1. Ca3Ga2P4 (C2/c), (110) slab, P-terminated, with Ga beneath: r²SCAN isotropic surface stress f (tensile positive) 0.9 N/m
2. BaPd2As2 (P4/mmm), (101) surface, ending in half a plane of Pd over As: r²SCAN workfunction 3.8 eV
3. β-lithium orthophosphate, neutral vacancy on the oxygen sublattice, site 2a at 0 0.82 0.83, O-rich: r²SCAN formation energy before geometry optimization 5.76 eV, total magnetic moment change ΔM 0.0 Bohr magnetons
4. rutile tin(IV) oxide, palladium atom occupying a tin lattice site: r2SCAN with HSE06 band edges (remark: further charges may be stable) unpaired-spin count for q = +1 1, unpaired-spin count for q = 0 0.00
5. AlGeS3Tl (P21/m), vacancy on the thallium sublattice: r2SCAN with HSE06 band edges acceptor level (−/0) above E_v 0.01 eV, acceptor level (−/0) below E_c 1.10 eV
6. C10H12CdN4O4 (P-1), (101) slab, H-terminated, with H (out of CH), CN, C, C2ON2H3 (out of C2O2N2H4) and C beneath, from the bulk band edges: r2SCAN+rVV10 ionization potential (IP) 6.7 eV
7. AlSe3Si (P-31m), (10-12) slab, terminated by half a plane of Se, with half a plane of Se, AlSi, half a plane of Se and 2 Se beneath, from the bulk band edges: HSE06 conduction band minimum below the vacuum level 3.9 eV
8. Co3Ga (Pmmn), (001) slab, CoGa-terminated, with 2 Co beneath: r²SCAN isotropic surface stress f (tensile positive) 2.9 N/m
9. Cu2C3S3 (P-1), (110) surface, ending in half a plane of Cu over S: r²SCAN perpendicular relaxation of the outermost copper atoms away from the slab's central plane -1.29 angstrom
10. Cu2O (Pn-3m), Mg on Cu's site next to Zn on Cu's site: HSE06 (remark: the host may rearrange around Mg_Cu–Zn_Cu(0); shallow levels aren't counted) most negative stable charge state 0 e
11. Br2CdSe6 (C2/m): r2SCAN+rVV10 E_form -0.3 eV per atom
12. zinc-blende GaP (F-43m), O on P's site next to a vacancy of P: HSE06 (remark: the host may rearrange around O_P–v_P(+2); O_P–v_P can rearrange into a lower defect; shallow levels aren't counted) most positive stable net charge 2 e